| compound | symmetry | system | method | result |
|---|---|---|---|---|
| InAlZnO<sub>4</sub> | R3m | - | MACE-MPA-0+D3(BJ) (machine-learned potential) | formation energy from the elements -2.24 eV/atom |
| Cu<sub>2</sub>AlBSe<sub>4</sub> | I-4 | - | GGA-PBEsol | electron effective mass 0.13 m0 |
| LaAuPb | P6<sub>3</sub>mc | +1.5% [1-100]/[0001] shear strain | r²SCAN | lowest Γ-point phonon frequency excluding acoustic modes (imaginary reported as negative) 52.22 1/cm |
| K<sub>2</sub>Na<sub>2</sub>PoS | P4/nmm | - | PET-MAD-S 1.6+D3(BJ) (machine-learned potential) | lowest Γ-point phonon frequency excluding acoustic modes (imaginary reported as negative) 31.81 1/cm |